Computed values

| Formula | Case | Theory | Remark | Segregation energy from the same sort of site in bulk TiSi2 (negative if bound) (most stable site) [eV] |
|---|---|---|---|---|
| Ru on Si sites of the (113) twin boundary in the C54 polymorph of TiSi₂ | 1.4 solute atoms per square nanometre, a-axis shortest, c-axis longest | RPBE | not checked against measurements | -2.25 |